At the r2SCAN+rVV10 level, the band of the symmetric Ge-H stretch of GeH3 bonded to Si (one mode per cell) at the reacting site after the step GeH4(g) → GeH3* + H* (at an adatom and the nearest rest atom (bare Si and bare Si)) on clean Si(111)-2×2 with adatoms (1.5 nm² cell) (remark: the product may have lower forms) shows a d_avg of the bonds involved in the stretching mode of 1.528 Å and a bond-parallel Cartesian force constant k∥ between the two bonded atoms of 15.8 eV/Å². At the HSE06-D3(BJ) level, the band of the O-H stretch of hydrogen-bonded OH bonded to two Al (one mode per cell) at the reacting site before the step O-H* + SiMe3Cl → O-SiMe3* + HCl on surface-hydroxylated α-Al₂O₃(0001) with bridge-bonded OH at an areal density of 15.3 nm⁻² (1.4 nm² cell) shows a d_avg of the bonds involved in the stretching mode of 0.969 Å. At the GGA-PBEsol level, the band of the O-H stretch of hydrogen-bonded OH bonded to two Hf (one mode per cell) at the reacting site after the step O-H* + HfCl4 → O-HfCl3* + HCl on hydroxylated monoclinic HfO2(-111), with 2.3 terminal OH and 2.3 bridging OH per nm² (1.3 nm² cell) (remark: the product may have lower forms) shows a d_avg of the bonds involved in the stretching mode of 1.038 Å. At the rev-vdW-DF2 level, the band of the C-C stretch of CH3 bonded to C (mixed with the wag of CH2 bonded to C and Si; one mode per cell) at the reacting site after the step O-H* + Si(nPr)Cl3 → O-Si(nPr)Cl2* + HCl on α-cristobalite SiO2(101) with 4.9 single silanols per nm² (1.6 nm² cell) (remark: the product may have lower forms) shows a d_avg of the bonds involved in the stretching mode of 1.528 Å. At the r2SCAN+rVV10 level, the band of the symmetric N-H stretch of hydrogen-bonded NH2 bonded to Hf and Si (one mode per cell) at the reacting site after the step N-H* + Hf(OMe)4 → N-Hf(OMe)3* + MeOH on (0001) surface of β-Si₃N₄ bearing 6.0 NH₂ and 6.0 NH per square nanometer (1.5 nm² cell) (remark: the product may have lower forms) shows a d_avg of the bonds involved in the stretching mode of 1.019 Å, a bond-parallel Cartesian force constant k∥ between the two bonded atoms of 39.1 eV/Å² and a H-bond contact distance between H and O of 2.05 Å. According to r2SCAN+rVV10, the band of the Ge-H stretch of GeH bonded to three Ge (3 modes per cell) at the reacting site after the step Ge-H* + Hf(NMe2)4 → Ge-Hf(NMe2)3* + HNMe2 on Ge(100)-(2×1)-H phase with all dimers doubly occupied as H–Ge–Ge–H (1.3 nm² cell) (remark: the product may have lower forms) has a d_avg of the bonds involved in the stretching mode of 1.547 Å and a bond-parallel Cartesian force constant k∥ between the two bonded atoms of 14.6 eV/Å². According to r2SCAN+rVV10, the band of the symmetric Si-N stretch of NH bonded to two Si (one mode per cell) on amorphous Si2N2O with 1.7 NH2, 3.4 OH and 3.4 NH per nm² (1.2 nm² cell) (remark: one small patch, and a learned potential made the glass) has a d_avg of the bonds involved in the stretching mode of 1.712 Å and a bond-parallel Cartesian force constant k∥ between the two bonded atoms of 20.2 eV/Å². At the rev-vdW-DF2 level, the band of the Hf-Cl stretch of Cl bonded to Hf (the higher in wavenumber of 2 such; one mode per cell) at the reacting site after the step HfCl4 → HfCl3* + Cl* on bare GaAs(110) (1.4 nm² cell) (remark: the product may have lower forms) shows a d_avg of the bonds involved in the stretching mode of 2.296 Å.